Compound & Space group & observed & Theory & Remark & Result \\
\hline
CaTaO$_{2}$N & No. 26 & - & BEEF-vdW & - & E$_{f}$ -2.42 eV atom⁻¹ \\
delafossite CoPdO$_{2}$ & - & bulk modulus = 224 GPa (delafossite, 3rd-order Birch-Murnaghan fit, high-pressure XRD) & optB88-vdW & - & bulk modulus K 210 GPa \\
monoclinic ZnWO$_{4}$ & - & - & PBE+D3 & the highest of several in any direction & longitudinal optical phonon frequency at the Γ point 869 cm-1 \\
α-Mg$_{2}$SiO$_{4}$ & - & bulk modulus = 125 GPa (forsterite, polycrystal, 298 K, adiabatic, ultrasonic interferometry) & r2SCAN & - & bulk modulus K 134 GPa \\